## Ca3ZrZn4 (P4/mmm, no. 123)
DFT-r2SCAN results
ε_2 at 3 eV excluding the intraband (Drude) term: 9.5
ε_2 at 5 eV excluding the intraband (Drude) term: 4.8

## CaGa2Bi2 (R-3m, no. 166)
r2SCAN+rVV10 results
R(450 nm): 49 %
R(550 nm): 50 %
R(633 nm): 47 %
R(650 nm): 46 %

## Sr2GaBiAs (P21/m)
r2SCAN+rVV10 results
unscreened free-electron (Drude) plasma energy: 2.34 eV
lowest unscreened intraband plasma energy over electric-field directions: 0.68 eV
ħω of the lowest plasmon: 11.76 eV
solar absorptance at zero transmittance: 64 %
luminous transmittance of a 10 nm thick film: 47 %
energy width ΔE of the hyperbolic window: 0.24 eV

## TaNiAl (Imma, no. 74)
DFT-r2SCAN results
mean Bader atomic volume of tantalum: 16.4 Å3
mean Bader atomic volume of nickel: 16.6 Å3
mean Bader atomic volume of aluminum: 7.8 Å3